DFT results

trigonal Ge1 Ta1 W1 [P31m], Hf on the Ta site, site fraction 1/9 | GGA-PBEsol | density of states N(E) averaged over approximately EF ± 0.4 eV: 0.450 states/eV per atom